Calculated properties

compound & space group & case & theory & result \\
\hline
Zn$_{4}$Pt$_{5}$Fe & P4/mmm & - & r2SCAN & total magnetic moment per atom 0.4 μB/atom \\
Ti$_{4}$CaO$_{8}$ & R$\bar{3}$m & oxygen-site nitrogen (site 2 of 2), N doping level: 12.5% & HSE06 & average DOS within approximately ±0.4 eV of the Fermi level 0.219 states/eV per atom \\